SrScPt2Zn (I-4m2), (100) surface, 8.3 Å film
functional: DFT (r2SCAN)
E<sub>vac</sub> − E<sub>F</sub>: 3.4 eV

Au-Cu compound Au<sub>3</sub>Cu (Pmmn, No. 59), (001)-oriented surface, 9.8 Å thin film
functional: DFT (PBEsol)
E<sub>vac</sub> − E<sub>F</sub>: 5.1 eV

ordered Sn<sub>0.4</sub>Si<sub>0.2</sub>Ge<sub>0.4</sub> (010) (C2/m, No. 12), 3.8 Å thin film
functional: DFT (PBEsol)
E<sub>vac</sub> − E<sub>F</sub>: 4.5 eV

CaScZnGa (F-43m), (110) surface, 12.2 Å film
functional: r2SCAN+SOC
E<sub>vac</sub> − E<sub>F</sub>: 3.4 eV

ScNbP (scandium niobium phosphide) (Pnma, No. 62), (010)-oriented surface, 10.6 Å thin film
functional: DFT (r2SCAN)
E<sub>vac</sub> − E<sub>F</sub>: 3.7 eV

CaLaCo<sub>4</sub>Ge<sub>4</sub> (calcium lanthanum cobalt germanide) (P4/mmm, No. 123), (101)-oriented surface, 14.8 Å thin film
functional: r2SCAN-L
E<sub>vac</sub> − E<sub>F</sub>: 4.3 eV

Co-Pt-Ni compound Co<sub>4</sub>Pt<sub>3</sub>Ni (Immm, No. 71), (010)-oriented surface, 9.3 Å thin film
functional: DFT (r2SCAN)
E<sub>vac</sub> − E<sub>F</sub>: 4.9 eV

TaPt3Ni (C2/c), (110) surface, 8.5 Å film
functional: SOGGA
E<sub>vac</sub> − E<sub>F</sub>: 4.9 eV

Sc<sub>2</sub>InS (scandium indium sulfide) (R-3m, No. 166), (11-20)-oriented surface, 3.5 Å thin film
functional: hybrid DFT (HSE06)
E<sub>vac</sub> − E<sub>F</sub>: 3.5 eV

La-Rh-Ag-In compound La<sub>3</sub>RhAg<sub>2</sub>In<sub>3</sub> (P-62m, No. 189), (10-10)-oriented surface, 19.5 Å thin film
functional: DFT (PBEsol)
E<sub>vac</sub> − E<sub>F</sub>: 2.8 eV

ScZnIn2 (Cmcm), (001) surface, 7.4 Å film
functional: hybrid DFT (HSE06)
E<sub>vac</sub> − E<sub>F</sub>: 3.9 eV

Heusler ScPd<sub>2</sub>In (110), 4.6 Å thin film
functional: rVV10
E<sub>vac</sub> − E<sub>F</sub>: 4.1 eV